Gd4TiO4Te4 (C2/m) by DFT-r2SCAN → total DOS at the Fermi energy calculated with SOC 0.08 per eV per atom
Ca<sub>3</sub>Mg<sub>2</sub>In intermetallic (P4/mmm) by DFT-r2SCAN → DOS at E<sub>F</sub> 0.59 per eV per atom